First-principles data

compound & symmetry & method & result \\
\hline
CaTi2S4 & P-1 & r²SCAN & plasma frequency 1.47 eV; rms Fermi velocity 3.13 ×10⁵ m/s; resistivity times mean free path 75.8 ×10⁻¹⁶ Ω m²; lowest plasma frequency 0.18 eV; highest plasma frequency 2.52 eV; resistivity times mean free path along best axis 26.3 ×10⁻¹⁶ Ω m² \\
orthorhombic Hf₈Co₃Pd & C222 & r²SCAN & magnetisation 0.043 T; spin polarisation at Fermi level -7 % \\
triclinic Ba₄ZnPu₃O₁₂ & P1̄ & HSE & calculated band gap 2.5 eV \\
monoclinic LaIn₂SnTe₄ & P2/m & r²SCAN+rVV10 & absorption of a small sphere in water (400 to 700 nm) 10 μm²/μm³; absorption of a small sphere in water (700 to 1350 nm) 3.4 μm²/μm³ \\